First-principles data

Within r²SCAN+rVV10, a free-standing (111) slab of polar orthorhombic (Pca21) ZrO₂ with 6 cation layers (polar axis ∥ c, 1×2 cell (92 Å²), OH⁻ adsorption on the (+) face and H⁺ adsorption on the (−) face, 2 each per cell) (remark: not checked against measurements) is found to have a surface energy (mean of both faces, relative to the crystal and free H2O at 0 K) of 1.17 J m⁻², an energy measured from the monoclinic (P21/c) bulk and a reservoir of free H₂O at 0 K of 312.2 meV per cation, a bulk energy difference ΔE, parent phase minus monoclinic (P21/c) phase of 34.8 meV per cation and a ΔE_rxn per pair of charges added to the faces (clean-slab reference, H₂O consumed, exothermic if negative) of -2.589 eV.

a free-standing (010) film of 6 cation layers cut from monoclinic (P21/c) Hf0.5Zr0.5O2 (Hf and Zr in alternate planes, with 1 NH3 taken up on each face per 27 Å² cell) was studied in HSE06 on r²SCAN+rVV10 geometries (remark: not checked against measurements), where its surface energy (mean of both faces, relative to the crystal and free NH3 at 0 K) equals 1.00 J m⁻², its energy measured from the monoclinic (P21/c) bulk and a reservoir of free NH₃ at 0 K equals 276.9 meV per cation and its E_ads per NH₃ on the clean slab (negative if exothermic) equals -0.585 eV.

Within one-shot HSE06 on r²SCAN+rVV10 orbitals and geometries, a free-standing (112) film of 8 cation layers cut from tetragonal (P42/nmc) HfO2 (indexed on a 3.6 × 3.6 × 5.2 Å cell, with 4 H2O taken up on each face per 36 Å² cell) (remark: the same calculation in r2SCAN+rVV10 missed its lab check; it may have no barrier to the lower form; only metastable) is found to have a surface energy (mean of both faces, relative to the crystal and free H2O at 0 K) of -0.49 J m⁻² and an E_ads per H₂O on the clean slab (negative if exothermic) of -1.241 eV.